Calculated properties

Within MACE-MPA-0 (machine-learned potential), the barite-type barium selenate (100) surface (9.2 Å thick film) is found to have a surface energy γ of 0.56 J/m2.
Within PBEsol, the (11-20) surface of BiPd in P63/mmc (8.5 Å film) is found to have a surface energy γ of 0.84 J/m2.
Within PET-MAD-S 1.6+D3(BJ) (machine-learned potential), the (010) surface of Zn3SSeTe in Cm (8.2 Å film) is found to have a surface energy γ of 0.54 J/m2.
Within LAK, the ferroelectric sodium nitrite (010) surface (5.4 Å thick film) (remark: doubtful: it includes the strain energy of another functional's geometry) is found to have a surface energy γ of 0.49 J/m2.
The (11-20) surface of GaAl4As5 in R3m (6.1 Å film) was studied in PBE, where its surface energy γ equals 0.72 J/m2.
A (10-10) slab of hexagonal manganese bismuth (MnBi) in P63/mmc, No. 194 (7.3 Å thick film) was studied in PET-OMat-S (machine-learned potential), where its surface energy γ equals 0.63 J/m2.
Within PBE, the tetragonal Pb5S2Se3 (100) surface in I4/mmm, No. 139 (6.4 Å thick film) (remark: doubtful: it includes the strain energy of another functional's geometry) is found to have a surface energy γ of 0.51 J/m2.
Within PBEsol, the orthorhombic PdNiInSb (100) surface in Pmn21, No. 31 (5.5 Å thick film) is found to have a surface energy γ of 1.19 J/m2.
The (001) surface of LuTaO4 in P2/c (7.9 Å film) was studied in PBE, where its surface energy γ equals 1.35 J/m2.
The (110) surface of MnNiAs in F-43m (10.0 Å film) was studied in PBEsol (remark: doubtful: it includes the strain energy of another functional's geometry), where its surface energy γ equals 1.54 J/m2.
The (010) surface of SrPb in Cmcm (6.1 Å film) was studied in PET-MAD-S 1.6 (machine-learned potential), where its surface energy γ equals 0.34 J/m2.
Within LAK, the orthorhombic ZnSn2O5 (001) surface in Cmcm, No. 63 (5.2 Å thick film) (remark: doubtful: it includes the strain energy of another functional's geometry) is found to have a surface energy γ of 2.06 J/m2.